Computed values

formula	space group	system	method	remark	result
SnVS4 (tin vanadium sulfide)	P2/m	-	PBEsol+DMFT	-	largest persistent d-electron local moment in the paramagnet 0.769 μ_B; instantaneous d-shell moment (maximum over sites) 1.881 μ_B; mass enhancement m*/m 1.658
GdTi2Mn3 intermetallic	P4/mmm	-	PBEsol+DMFT	not the ground state	largest persistent d-electron local moment in the paramagnet 1.316 μ_B; instantaneous d-shell moment (maximum over sites) 2.338 μ_B; mass enhancement m*/m 2.167
MgHfNiZn intermetallic	F-43m	same cell size and shape as MgHfPtZn	PBEsol+DMFT	-	largest persistent d-electron local moment in the paramagnet 0.099 μ_B; instantaneous d-shell moment (maximum over sites) 1.000 μ_B; mass enhancement m*/m 1.173
PdSi2 (palladium silicide)	Fm-3m	same cell size and shape as PdAl2	PBEsol+DMFT	-	largest persistent d-electron local moment in the paramagnet 0.013 μ_B; instantaneous d-shell moment (maximum over sites) 0.797 μ_B; mass enhancement m*/m 1.008
F2Mn2OSr2Te2	I4/mmm	-0.5% strain applied along the [110] axis	PBEsol+DMFT	-	largest persistent d-electron local moment in the paramagnet 4.788 μ_B; instantaneous d-shell moment (maximum over sites) 4.810 μ_B
MnCo5Ni2 intermetallic	I4/mmm	same cell size and shape as MnCo5Pt2	PBEsol+DMFT	-	largest persistent d-electron local moment in the paramagnet 3.663 μ_B; instantaneous d-shell moment (maximum over sites) 3.794 μ_B
TiAl5 intermetallic	Cm	-	PBEsol+DMFT	-	largest persistent d-electron local moment in the paramagnet 0.178 μ_B; instantaneous d-shell moment (maximum over sites) 1.671 μ_B; mass enhancement m*/m 1.100
PdAlTe4	C2/m	-1.6% biaxial strain in the (001) plane	PBEsol+DMFT	-	largest persistent d-electron local moment in the paramagnet 0.016 μ_B; instantaneous d-shell moment (maximum over sites) 0.819 μ_B; mass enhancement m*/m 1.005
NbSi3C4	P3m1	-	PBEsol+DMFT	-	largest persistent d-electron local moment in the paramagnet 0.136 μ_B; instantaneous d-shell moment (maximum over sites) 1.629 μ_B; mass enhancement m*/m 1.071
NiAlP	F-43m	-	PBEsol+DMFT	-	largest persistent d-electron local moment in the paramagnet 0.000 μ_B; instantaneous d-shell moment (maximum over sites) 0.939 μ_B; mass enhancement m*/m 1.076
ordered MgNi2As0.5P1.5	Amm2	-	PBEsol+DMFT	-	largest persistent d-electron local moment in the paramagnet 0.041 μ_B; instantaneous d-shell moment (maximum over sites) 0.956 μ_B; mass enhancement m*/m 1.183
Ti2PtAl3 intermetallic	P3m1	-	PBEsol+DMFT	-	largest persistent d-electron local moment in the paramagnet 0.160 μ_B; instantaneous d-shell moment (maximum over sites) 1.661 μ_B; mass enhancement m*/m 1.140
TiMn2Ga	Fm-3m	-1.2% biaxial strain in the (001) plane	PBEsol+DMFT	-	largest persistent d-electron local moment in the paramagnet 1.956 μ_B; instantaneous d-shell moment (maximum over sites) 2.690 μ_B; mass enhancement m*/m 3.862
Nb3Se (niobium selenide)	Pm-3n	-	PBEsol+DMFT	-	largest persistent d-electron local moment in the paramagnet 0.068 μ_B; instantaneous d-shell moment (maximum over sites) 1.720 μ_B; mass enhancement m*/m 1.083
LiRhSe2 (lithium rhodium selenide)	P-3m1	-	PBEsol+DMFT	-	largest persistent d-electron local moment in the paramagnet 0.031 μ_B; instantaneous d-shell moment (maximum over sites) 1.168 μ_B
Zr2Ni2Sn intermetallic	Cmmm	+0.75% (010) biaxial strain	PBEsol+DMFT	-	largest persistent d-electron local moment in the paramagnet 0.036 μ_B; instantaneous d-shell moment (maximum over sites) 1.038 μ_B; mass enhancement m*/m 1.094